Simulation summary

crystal	symmetry	system	functional	remark	result
AlGa$_{5}$N$_{6}$(10$\bar{1}$0) surface	P31m, no. 157	4.8 Å slab	r²SCAN	-	VBM depth below vacuum 5.8 eV
GaBSb2	P3m1	(11-20) surface, 6.0 Å film	optB88-vdW	doubtful	average DOS within approximately ±0.2 eV of the Fermi level 0.205 states/eV per atom
ZrN	P6$_{3}$/mmc, no. 194	-	r²SCAN	doubtful	mean magnitude of the group velocity on the Fermi surface 4.746 10⁵ m/s
MoWAl	I4mm, no. 107	-	GGA-PBEsol	-	volume 15 Å³/atom
FeB-type TiSi(100) surface	-	16.3 Å slab	r2SCAN+rVV10	-	surface energy 2.7 J m-2
ordered Ta$_{0.5}$Nb$_{0.5}$C	P$\bar{6}$m2, no. 187	-	GGA-PBE	without LO-TO splitting	maximum zone-center phonon frequency (no LO-TO splitting) 673 cm⁻¹
Sn$_{2}$Ag	Fm$\bar{3}$m, no. 225	neutral Ag vacancy (V$_\text{Ag}$), supercell size: 24 atoms	GGA-PBE	-	average DOS within approximately ±0.4 eV of the Fermi level 0.520 states/eV per atom
ZrSiS	P4/nmm, no. 129	-	PET-OMAD-S (machine-learned potential)	-	E$_{f}$ -1.4 eV per atom